a regular indium–oxygen bond near the interface of amorphous SiO$_2$ deposited on amorphous InGaZnO$_4$ (model 2) (0.4 Å into the amorphous SiO2 from interface 1, total charge 0, reaction: among the atoms of In-O + HCl, a step that breaks In-O, In-O and In-O and forms In-O, In-O, In-Cl and Zn-O) was studied in r2SCAN+rVV10 (remark: one path at one site in one model; a more direct path may be much lower; an end point may not be fully relaxed; may include a change elsewhere in the stack; not checked against measurements), where its transition-state energy relative to the isolated neutral site and gas-phase HCl equals 1.03 eV.